{"compound": "Ca3Al4Sn2", "space_group": "P31m, trigonal", "method": "PBEsol", "DOS near EF (about ±0.4 eV) [states/eV per atom]": 0.342}
{"compound": "NiAgCu4(10-10) slab", "space_group": "P-3m1, trigonal", "system": "slab thickness = 9.0 Å", "method": "r2SCAN", "surface energy per unit area [J m⁻²]": 1.4}
{"compound": "NbPtCu3Ni", "space_group": "R3m, rhombohedral", "method": "MVS", "remark": "doubtful: the average over energy may be far from the value at the Fermi level itself, and can even change the other way", "DOS near EF (about ±0.4 eV) [states/eV per atom]": 0.495}
{"compound": "TiIrPt(11-20) slab", "space_group": "P63/mmc, hexagonal", "system": "slab thickness = 8.7 Å", "method": "LDA", "remark": "doubtful: it includes the strain energy of another functional's geometry", "surface energy per unit area [J m⁻²]": 2.3}
{"compound": "δ-Sb2Te", "system": "Br atom occupying a Te lattice site (3-fold site), 1-in-12 replacement", "method": "HSE06+D3(BJ)", "DOS near EF (about ±0.4 eV) [states/eV per atom]": 0.248}
{"compound": "NiAs-type AlAs", "system": "Na atom occupying an Al lattice site, with 6.25% sodium", "method": "WC", "DOS near EF (about ±0.4 eV) [states/eV per atom]": 0.338}
{"compound": "RuRh7", "space_group": "Fm-3m, cubic", "system": "neutral Ru-on-Rh antisite (next to 12 Rh), 32-site supercell", "method": "HSE12", "DOS near EF (about ±0.4 eV) [states/eV per atom]": 0.801}
{"compound": "SrCd2N2", "space_group": "P-3m1, trigonal", "method": "N12", "calculated band gap [eV]": 0.0}
{"compound": "Ba2Pt2In", "space_group": "C2/c", "system": "(010) surface, 6.2 Å film", "method": "PBEsol", "DOS near EF (about ±0.2 eV) [states/eV per atom]": 0.619}
{"compound": "SrCoAsO6", "space_group": "P312", "system": "neutral F interstitial, 27-atom cell, from the pure elements", "method": "PBEsol", "E_f [eV]": -0.9}
{"compound": "fluorite PaO2(311) slab", "system": "slab thickness = 8.1 Å", "method": "PBEsol", "work function [eV]": 2.9}
{"compound": "CaMn2Bi2(010) slab", "space_group": "P21/m, monoclinic", "system": "slab thickness = 8.1 Å", "method": "PBEsol", "remark": "not the ground state", "nearest-neighbor distance averaged over all atoms [Å]": 2.739, "film thickness measured between the outermost atomic centers [Å]": 6.384, "shortest nearest-neighbor distance [Å]": 2.573}
{"compound": "Sr4Ga2SiGeN2", "space_group": "Pm, monoclinic", "method": "AM05", "remark": "doubtful: it includes the strain energy of another functional's geometry", "mixing enthalpy with respect to P21/m Sr2GaGeN and P21/m Sr2GaSiN [meV atom⁻¹]": 0.200}
{"compound": "Hf2TiS4Se2", "space_group": "P-3m1", "system": "Cl substituting for S (next to 3 Ti), 25% Cl", "method": "r2SCAN+D3(BJ)+SOC", "net magnetic moment of the simulation cell (spin only) [μ_B]": 1, "highest spin moment of any atom [μ_B]": 0.860, "largest orbital moment magnitude on any atom [μ_B]": 0.028}
{"compound": "ScZr2Zn6", "system": "thin film exposing the (10-10) face, ~13 Å thick ({11-20} of the parent hexagonal lattice), outermost Zn replaced by Mg", "method": "PBEsol", "nearest-neighbor distance averaged over all atoms [Å]": 2.669, "thickness t measured between outermost atomic centres [Å]": 12.34, "minimum distance d_min from a substitution site to any atom in the rest of the slab [Å]": 2.985}
{"compound": "MgCd3Se4", "space_group": "P3m1, trigonal", "system": "Sb atom occupying a Se lattice site (site 1 of 4), 1-in-16 replacement", "method": "LDA", "remark": "doubtful: the moment doesn't fit the electron count, so bands are partly filled on this k-mesh", "net magnetic moment of the simulation cell (spin only) [μ_B]": 0.556, "highest spin moment of any atom [μ_B]": 0.284}
{"compound": "Zr2IrCo", "space_group": "P4/mmm", "system": "Sc substituting for Zr, 1 in 16", "method": "r2SCAN", "remark": "not the ground state", "energy of substitution [eV]": -0.3}
{"compound": "CoAsTe", "space_group": "P213, cubic", "method": "r2SCAN+rVV10", "average electron effective mass [mₑ]": 5.79}
{"compound": "LaPt2Zn4", "space_group": "P42/mnm", "system": "(001) surface, 10.5 Å film", "method": "HSE06", "remark": "doubtful", "DOS near EF (about ±0.2 eV) [states/eV per atom]": 0.425}
{"compound": "Al3GaP2As2", "space_group": "P-1", "method": "LDA", "remark": "doubtful: it includes the strain energy of another functional's geometry", "formation enthalpy [eV per atom]": -0.2}
{"compound": "Sc2ZrAlC", "space_group": "P4/mmm, tetragonal", "system": "neutral Sc monovacancy, 30-site supercell", "method": "rMS-RPBEl", "DOS near EF (about ±0.4 eV) [states/eV per atom]": 0.375}
{"compound": "VTaO4", "space_group": "I-4m2, tetragonal", "system": "Ti atom occupying a vanadium lattice site, 1-in-5 replacement", "method": "r2SCAN", "DOS near EF (about ±0.4 eV) [states/eV per atom]": 0.175, "degree of spin polarisation around EF [%]": 80.65, "net magnetic moment of the simulation cell (spin only) [μ_B]": 8.828, "highest spin moment of any atom [μ_B]": 1.763}
{"compound": "HgZn2S2Te", "space_group": "Imm2", "system": "Ag substituting for Hg, 1 in 5", "method": "PBEsol", "DOS near EF (about ±0.4 eV) [states/eV per atom]": 0.092}
{"compound": "Sn2PtS6", "space_group": "C2/m, monoclinic", "system": "freestanding sheet, 2-layer slab", "method": "rVV10", "remark": "doubtful", "hole effective mass mh* harmonically averaged over directions [mₑ]": 1.240}